First-principles data

crystal & symmetry & theory & remark & magnetic moment [μB/atom] \\
\hline
TiVW2 & Immm & r²SCAN & - & 0.0 \\
AgIn3P2Te2 & P-4m2 & r²SCAN & - & 0.0 \\
YVNi2Sn2 & R3m & r²SCAN & - & 0.0 \\
hcp Pr & - & r²SCAN & 4f moments left out & 0.0 \\
Pd7Se2 & P21/c & r²SCAN & - & 0.0 \\
AgCuHgSiTe4 & I-4 & r²SCAN & - & 0.0 \\
Sr2Zr7O16 & R-3 & PBE0 & - & 0.0 \\
Sr2Ru3O8 & C2/m & r²SCAN & - & 0.0 \\
Ba2CaAs2 & Ibam & r²SCAN+rVV10 & - & 0.0 \\
CeHf3N4 & R-3m & r²SCAN & - & 0.0 \\
SrCaZn & Pnma & r²SCAN & the magnetic order is undecided & 0.1 \\
GdCr3(BO3)4 & R32 & r²SCAN & - & 0.8 \\
Sc3Bi2Se & Immm & r²SCAN & - & 0.0 \\
Nd(OH)2F & P21/m & r²SCAN+rVV10 & 4f moments left out & 0.0 \\
Bi2AsTe & R-3m & r²SCAN+rVV10 & - & 0.0 \\
cristobalite-like GeSe2 & I-42d & HSE06+D3 & - & 0.0 \\
BaCd2P2 & P-3m1 & HSE & - & 0.0 \\
Ca3ZnO4 & P4/mmm & r²SCANh & - & 0.0 \\
Sr3In2Ge & Cmcm & r²SCAN+rVV10 & - & 0.0 \\
Pd3Ag5 & Cmmm & rev-vdW-DF2 & - & 0.0 \\
LuCu4In & P63mc & r²SCAN & - & 0.0 \\
LaSiO3F & P-62c & r²SCAN & - & 0.0 \\
CaGeO3 & P-1 & r²SCAN & - & 0.0 \\
ZnBiAs & P1 & r²SCAN+rVV10 & - & 0.0 \\
Ni2Ru & Immm & r²SCAN & - & 0.7 \\
BaMg2Pb2 & P4/nmm & r²SCAN & - & 0.0 \\
Pb5Zr2Ti3O15 & Cm & r²SCAN & - & 0.0 \\
Ni5Pt4 & I4/mmm & r²SCAN & - & 0.7 \\
LiPu4Ir3 & Im-3m & r²SCAN & - & 2.5 \\
double perovskite Sr2CoTeO6 & - & r²SCAN+U & - & 0.0 \\
In2BiSb & I-42d & rev-vdW-DF2 & - & 0.0 \\
ZrSnSe4 & P-3m1 & HSE & - & 0.0 \\